Computed values

Task: estimate the EAM (force field) result for AgZr₆Al in P4/mmm.
Answer: bulk modulus 92 GPa

Q: What does DFT (r2SCAN) give for MnCr₂Se₄ in P1̄ (-2% biaxial strain in the (001) plane) (remark: doubtful)?
A: The volume is 19.8 Å³ per atom.

Q: What does SOGGA give for Heusler TiCo₂Al (remark: without LO-TO splitting)?
A: The highest zone-center phonon is 360 cm⁻¹.

Task: estimate the DFT (r2SCAN) result for La₂SnN in R3̄m (on the lattice of Y2SnN) (remark: doubtful).
Answer: Drude plasma energy (along c) 2.393 eV and resistivity times mean free path, ρλ (along c) 33.75 10⁻¹⁶ Ω m²

Q: What does SCAN give for Na₄AgI₅ in Immm?
A: The computed band gap is 2.82 eV.

Task: estimate the DFT-PBEsol result for Al₄As₃Sb in P3m1.
Answer: lowest optical phonon at the zone centre (negative if imaginary) 44.35 cm⁻¹

Q: What does DFT-PBEsol give for BaNiO₃ in P6₃mc (+1.6% uniaxial strain along [1-100])?
A: The lowest optical phonon at the zone centre (negative if imaginary) is 42.59 cm⁻¹.

Q: What does EAM (force field) give for Ru (remark: without LO-TO splitting)?
A: The highest zone-center phonon is 318 cm⁻¹.

Task: estimate the PET-MAD-S 1.6 (machine-learned potential) result for AlY₂Sc in P4/mmm (remark: doubtful: it relaxed to a cell whose proportions differ from the given one's by over 8%).
Answer: shear modulus (Hill average) 35.94 GPa, Young's modulus (Hill average) 87.30 GPa, elastic constant C11 90.13 GPa, elastic constant C12 28.79 GPa, elastic constant C13 36.47 GPa and elastic constant C33 75.32 GPa

Q: What does PET-OMAD-S (machine-learned potential) give for MgSnZn₂Te₄ in I4̄?
A: The formation energy is -0.35 eV per atom.

Task: estimate the BLYP result for GaZn5 in P-6m2 (remark: doubtful: it includes the strain energy of another functional's geometry).
Answer: formation energy 0.14 eV per atom

Measurements on unstrained BeO (P63mc) find a band gap of 10.4 eV.
Task: estimate the hybrid DFT (HSE06) result for wurtzite BeO in P6₃mc (-0.75% biaxial strain in the (11-20) plane).
Answer: computed band gap 9.64 eV